{"compound": "aqueous [VOCl2(H2O)3]", "system": "distorted octahedral, doublet", "method": "B3LYP-D4/C-PCM with no outer waters", "V-Cl distance [angstrom]": 2.365, "bond length R(V–O_oxo) [angstrom]": 1.583, "minimum V–O(H2O) bond distance [angstrom]": 2.078, "greatest vanadium–oxygen bond length to an aqua ligand [angstrom]": 2.344}
{"compound": "B3-type Al0.67Sc0.33N with Lu at 2.08% cation-site occupancy", "system": "stress-free, Al31Sc16LuN48 SQS supercell, one configuration", "method": "PBEsol", "remark": "not checked against measurements", "relative energy (wurtzite phase = 0) [meV per formula unit]": 106.5}
{"compound": "NH2 dissociation to NH + H on Rh(111) with 7.9 preadsorbed NH per nm²", "system": "simulation cell of 1.01 nm² in the surface plane", "method": "harmonic transition-state theory on r2SCAN+rVV10//rev-vdW-DF2", "remark": "the same calculation in rev-vdW-DF2 missed its lab check on clean surfaces' barriers; the barrier may be too high, as the path starts above the reactants' lowest state; the slab's lower magnetic state isn't used", "log₁₀(k_−1/s⁻¹), reverse step, per site with θ = 1 for each reacting adsorbate, T = 300 °C": 5.2}
{"compound": "oxygen vacancy in 1:3:6 amorphous In-Ga-Zn oxide (In:Ga:Zn cation ratio)", "system": "154-atom model no. 1", "method": "HSE06 (relaxed in HSE06) + transition-state theory with r2SCAN prefactors", "remark": "a learned potential made the glass; not checked against measurements", "log10 defect diffusivity (cm²/s), 100 °C, EF at conduction band minimum, trapping at q = 0": -27.3, "log10 defect diffusivity (cm²/s), 200 °C, EF at conduction band minimum, trapping at q = 0": -21.4, "log10 defect diffusivity (cm²/s), 300 °C, EF at conduction band minimum, trapping at q = 0": -17.6, "log10 defect diffusivity (cm²/s), 400 °C, EF at conduction band minimum, trapping at q = 0": -15.0}
{"compound": "monoclinic Hf0.5Zr0.5O2 (P21/c) alloyed with Ge at 6.25% of the metal sites", "system": "Hf15Zr15Ge2O64 SQS supercell, one configuration, matched to the polar phase's (111) plane at -2% biaxial strain, own lowest-energy orientation", "method": "LDA", "remark": "not checked against measurements; the monoclinic phase is strongly distorted", "smallest pseudocubic lattice constant [angstrom]": 4.986, "middle pseudocubic lattice parameter [angstrom]": 5.093, "long-axis lattice parameter of the pseudocubic cell [angstrom]": 5.287}
{"compound": "hydrogenated amorphous carbon (a-C:H) with 36% H (modelled as C96H54)", "system": "one NO molecule, at one cell's bottleneck, in a ring of 21 C atoms, centred 1.29 Å from the nearest atom of the undisturbed glass, closest contact O to H 2.07 Å", "method": "rev-vdW-DF2 on r2SCAN+rVV10 geometries", "remark": "not checked against measurements; the glass is a bond-switching model; the search can miss sites where the gas takes an electron or reacts", "permeation barrier (highest point on the lowest-barrier path through the glass, relative to the free gas) [eV]": 0.96, "diffusion barrier (highest point on the lowest-barrier path through the glass, relative to the lowest-energy site) [eV]": 1.38}
{"compound": "the aqueous cleavage of the Ge-O bond of GeF3-OSiH3 (a cluster model of SiGe's oxide) by acid hydrolysis with H3O⁺", "system": "3 further explicit waters, etchant at 1 mol/L", "method": "PBE0-D3(BJ)/SMD//B3LYP-D4", "remark": "this method missed its lab check", "Gibbs free energy of the reactant complex relative to the separated reactants at 25 °C [kJ/mol]": 40.8, "Gibbs energy ΔG of the post-reactive complex relative to the reactants at infinite separation (25 °C) [kJ/mol]": 4.9}
{"compound": "H-terminated Si(001)-(2×1) with nonrebonded SB steps", "system": "reaction SiHCl(g) + H* → SiH2Cl* (insertion in a surface bond) at a surface Si atom at a step's edge, 4.73 nm² slab cell", "method": "r2SCAN+rVV10", "length of the newly formed Si-Si bond in the product [angstrom]": 2.35, "Si–H distance for the bond formed in the reaction, in the product [angstrom]": 1.48}